Computed values

[transition-state theory on r2SCAN+rVV10] amorphous SiO₂ containing one OH for every six silicon atoms (simulated as Si₃₆O₇₅H₆), reaction Si-OH + H2O → Si-OH + H2O of one molecule with one Si-OH bond, at one 1.6 Å bond picked as typical, with the attacked Si bonded to 4 O, and the leaving O to 1 H and 1 Si at an angle of 126° to the bond (remark: not checked against measurements; the glass is a bond-switching model; other bonds change too; no tunnelling or back reaction): log10(r/s⁻¹) for the per-bond rate r at 400 °C and an equilibrium gas pressure of 1 bar = -1.5, log10(r/s⁻¹) for the per-bond rate r at 900 °C and an equilibrium gas pressure of 1 bar = 1.3
[transition-state theory on r2SCAN+rVV10] Si₄O₅N₂ (amorphous), reaction Si-N + NH3 → Si-NH2 + H-N of one molecule with one Si-N bond, at one 1.81 Å bond picked for a low transition state, with the attacked Si bonded to 2 O and 2 N, and the leaving N to 3 Si at angles of 86° and 150° to the bond (remark: not checked against measurements; a learned potential made the glass; other bonds change too; may be several orders of magnitude too high; no tunnelling or back reaction): log10(r/s⁻¹) for the per-bond rate r at 25 °C and an equilibrium gas pressure of 1 bar = -5.4
[transition-state theory on r2SCAN+rVV10] Na₂Si₂O₅ (amorphous), reaction Si-O + H2O → Si-OH + H-O of one molecule with one Si-O bond, at one 1.57 Å bond picked for a low transition state, with the attacked Si bonded to 4 O, and the leaving O to 1 Si and 3 Na at angles of 119°, 119° and 120° to the bond (remark: not checked against measurements; a learned potential made the glass; other bonds change too; the search is unsure in glasses with a metal; the attacked bond doesn't fully break; no tunnelling or back reaction): log10(r/s⁻¹) for the per-bond rate r at 400 °C and an equilibrium gas pressure of 1 bar = 4.0, log10(r/s⁻¹) for the per-bond rate r at 900 °C and an equilibrium gas pressure of 1 bar = 4.7
[transition-state theory on r2SCAN+rVV10] carbon-doped oxide (SiCOH) with one CH3 for every three Si (amorphous Si₃₀C₁₀O₅₅H₃₀ model), reaction Si-O + NH3 → Si-NH2 + H-O of one molecule with one Si-O bond, at one 1.62 Å bond picked for a low transition state, with the attacked Si bonded to 4 O, and the leaving O to 2 Si at an angle of 122° to the bond (remark: not checked against measurements; the glass is a bond-switching model; no tunnelling or back reaction): log10(r/s⁻¹) for the per-bond rate r at 400 °C and an equilibrium gas pressure of 1 bar = -0.2, log10(r/s⁻¹) for the per-bond rate r at 900 °C and an equilibrium gas pressure of 1 bar = 2.3